RPBE//rev-vdW-DF2 run on reaction Mo((CH₃)₃CN)2Cl₂* → Mo(CH₃C(CH₂)(CH₃)N)((CH₃)₃CN)Cl₂* + H* on Mo(110) precovered with 14.3 Al per nm², cell cross-section 1.75 nm^2 (remark: the clean surface was searched harder than the layer) finished: energy of the transition state less that on the clean surface, both relative to the gas = 2.52 eV
rev-vdW-DF2 run on reaction Al(CH3)3* → Al(CH3)2* + CH3* on Al/Ni-terminated NiAl(110) precovered with 3.0 Me-amd per nm², 1.64 nm² cell, Me-amd: N,N'-dimethylacetamidinate (remark: this method missed its lab check on clean surfaces' barriers; the saddle has no imaginary mode on a rigid slab; it binds differently on the clean surface; the clean surface's cell may differ in width) finished: energy of the transition state less that on the clean surface, both relative to the gas = 1.45 eV
r2SCAN+rVV10//rev-vdW-DF2 run on elementary step Ni(CH₂CHCH₂)* → CH₂CHCH₂* + Ni* on an Si-terminated NiSi₂(111) slab carrying 7.8 preadsorbed Si per nm², cell cross-section 1.15 nm^2 (remark: the same calculation in rev-vdW-DF2 missed its lab check on clean surfaces' barriers; the saddle has no imaginary mode on a rigid slab; DFT didn't follow the whole path; the clean surface's value is doubtful; it binds differently on the clean surface) finished: energy of the transition state less that on the clean surface, both relative to the gas = 0.48 eV
optB88-vdW//rev-vdW-DF2 run on elementary step SiH₃CH₃* → SiH₂CH₃* + H* on the Cp-precovered (4.0 per nm²) Si-terminated CoSi₂(111) surface, cell cross-section 1.49 nm^2 (remark: the same calculation in rev-vdW-DF2 missed its lab check on clean surfaces' barriers; the layer has a lower arrangement that the search missed; the barrier may be too high, as the path starts above the reactants' lowest state; the saddle is mainly another motion than the bond's breaking; the clean surface's cell may differ in width; it binds differently on the clean surface) finished: energy of the transition state less that on the clean surface, both relative to the gas = 0.72 eV